Calculated properties

| Formula | Symmetry | System | Functional | Energy relative to the unstrained structure [meV/atom] | Stress along the uniaxial loading direction (positive for tension) [GPa] |
|---|---|---|---|---|---|
| BeZnTe2 | P-4m2 | -1.6% uniaxial strain along [110] | PET-OMat-S (machine-learned potential) | 1.019 | -0.796 |
| NiAs-type BaO | P63/mmc | -1.2% uniaxial strain along [1-100] | SCAN | 0.765 | -0.898 |